Computed values

When BaAuAl2Ge [I4mm] is calculated with DFT-r2SCAN, the unit-cell parameter a is 4.443 angstrom, the lattice parameter c is 11.38 angstrom, the mass density is 6.814 g/cm³, the mean nearest-neighbour distance is 2.758 angstrom and the shortest interatomic distance is 2.563 angstrom.

We ran DFT-r2SCAN on a Sn dopant on a Sb site (next to 2 Se and 4 Te) in Ge2Sb2SeTe4 [Cm] (1 in 8) and found that its unit-cell parameter a is 13.51 angstrom, its length of lattice vector b is 5.971 angstrom, its lattice parameter c is 9.528 angstrom, its average of the 6 shortest interatomic distances from the doping site is 3.089 angstrom and its volumetric strain based on volume per atom is 0.462 %.

When an In dopant on a Co site (site 2 of 2) in cobalt pyroborate [P-1] (1 in 8) is calculated with DFT-HSE06, the unit-cell parameter a is 3.218 angstrom, the length of lattice vector b is 6.192 angstrom, the lattice parameter c is 9.351 angstrom, the average of the 6 shortest interatomic distances from the doping site is 2.148 angstrom and the volumetric strain based on volume per atom is 2.673 %.

When La2Pt3InGe4 [P-4m2] is calculated with DFT-r2SCAN, the unit-cell parameter a is 4.372 angstrom and the lattice parameter c is 10.60 angstrom.

When HfNi2Si2 [I4/mmm] is calculated with DFT-r2SCAN, the unit-cell parameter a is 3.724 angstrom and the lattice parameter c is 9.623 angstrom.

We ran DFT-HSE06 on a Co dopant on a Pt site (site 3 of 3) in platinum monosulfide [P4_2/m] (12.5% Co) and found that its unit-cell parameter a is 6.409 angstrom, its lattice parameter c is 6.578 angstrom, its average of the 4 shortest interatomic distances from the doping site is 2.301 angstrom and its volumetric strain based on volume per atom is -0.999 %.

We ran DFT-PBEsol on a Se dopant on an In site in indium bismuthide [P4/nmm] (1 in 16) and found that its unit-cell parameter a is 4.929 angstrom, its lattice parameter c is 4.795 angstrom, its average of the 12 shortest interatomic distances from the doping site is 3.457 angstrom and its volumetric strain based on volume per atom is -0.512 %.

We ran DFT-PBEsol on a Ge dopant on an Al site in Fe5Al2Si [Fmmm] (1 in 8) and found that its unit-cell parameter a is 5.554 angstrom, its length of lattice vector b is 5.560 angstrom, its lattice parameter c is 11.22 angstrom, its average of the 14 shortest interatomic distances from the doping site is 2.602 angstrom and its volumetric strain based on volume per atom is 0.091 %.

We ran DFT-r2SCAN on Au3In [Pm-3m] and found that its unit-cell parameter a is 4.191 angstrom.

When O substituting for N (site 2 of 3) in Nb5WC3N3 [P3m1] (1 in 12) is calculated with DFT-r2SCAN, the unit-cell parameter a is 2.978 angstrom, the lattice parameter c is 17.24 angstrom, the average of the 6 shortest interatomic distances from the doping site is 2.264 angstrom and the volumetric strain based on volume per atom is 0.193 %.

We ran DFT-PBEsol on a Zn dopant on a Mg site in Mg2GdAg [I4/mmm] (1 in 16) and found that its unit-cell parameter a is 4.917 angstrom, its lattice parameter c is 6.990 angstrom, its average of the 8 shortest interatomic distances from the doping site is 2.929 angstrom and its volumetric strain based on volume per atom is -0.950 %.

When InGa5P4As2 [Cm] is calculated with DFT-r2SCAN, the unit-cell parameter a is 14.73 angstrom, the length of lattice vector b is 3.941 angstrom and the lattice parameter c is 9.420 angstrom.

We ran DFT-r2SCAN on Y6GaSb2 [P-62m] and found that its unit-cell parameter a is 8.229 angstrom, its lattice parameter c is 4.303 angstrom, its mass density is 5.571 g/cm³, its mean nearest-neighbour distance is 3.113 angstrom and its shortest interatomic distance is 2.980 angstrom.

When a Si dopant on a Ge site in double perovskite MgLa2GeO6 (1 in 4) is calculated with DFT-r2SCAN, the unit-cell parameter a is 5.490 angstrom, the lattice parameter c is 13.29 angstrom, the average of the 6 shortest interatomic distances from the doping site is 1.809 angstrom and the volumetric strain based on volume per atom is -1.409 %.

We ran DFT-PBEsol on an In dopant on a Co site in TaCo2 [Fd-3m] (1 in 16) and found that its unit-cell parameter a is 6.717 angstrom, its average of the 6 shortest interatomic distances from the doping site is 2.469 angstrom and its volumetric strain based on volume per atom is 3.366 %.

When a Si dopant on a P site in Zn2MnPN4 [Fmm2] (1 in 4) is calculated with DFT-r2SCAN, the unit-cell parameter a is 6.301 angstrom, the length of lattice vector b is 6.306 angstrom, the lattice parameter c is 8.626 angstrom, the average of the 4 shortest interatomic distances from the doping site is 1.742 angstrom and the volumetric strain based on volume per atom is 0.290 %.